DFT results

Crystal; Space group; Method; Result
TiPdCuIn; F-43m; DFT-PBEsol; "elastic stiffness constant C44 81.43 GPa; Poisson's ratio (Hill) 0.388"
Na2SnGeCl6; R3; PET-MAD-S 1.6 (machine-learned potential); "elastic stiffness constant C44 4.63 GPa; Poisson's ratio (Hill) 0.269; longitudinal sound velocity vl (polycrystalline) 2.240 km/s; polycrystalline shear wave velocity 1.258 km/s; Debye temperature from elastic constants 133.5 K"
NaNiCl3; R-3; DFT-PBEsol; "elastic stiffness constant C44 15.99 GPa; maximum local spin moment 1.463 μ_B; Poisson's ratio (Hill) 0.300; longitudinal sound velocity vl (polycrystalline) 4.384 km/s; polycrystalline shear wave velocity 2.345 km/s; Debye temperature from elastic constants 284.8 K"
LiAgB2Se4; I-4; MACE-MPA-0 (machine-learned potential); "elastic stiffness constant C44 30.59 GPa; Poisson's ratio (Hill) 0.348; longitudinal sound velocity vl (polycrystalline) 4.329 km/s; polycrystalline shear wave velocity 2.091 km/s; Debye temperature from elastic constants 263.0 K"